[MACE-MPA-0 (machine-learned potential)] Zr4MoPd in P4/mmm: lowest optical-branch frequency at the BZ center (negative for an imaginary mode) = 65.17 cm^-1